Computed values

Ca2HfGeO6 (space group P21/c, #14) (temperature: 300, carriers: electrons, doping: 19) was studied in r²SCAN, where its AMSET n-type PF_best/PF_worst at room temperature and the optimal doping for the best axis equals 1.2, its peak n-type ZT at room temperature with an assumed lattice thermal conductivity equals 0.30, its CBM deformation potential E_def equals 4.2 eV, its high-frequency dielectric constant used as input to AMSET equals 4.0, its total (electronic + ionic) dielectric constant passed to AMSET equals 20.7 and its ħω_po equals 71 meV.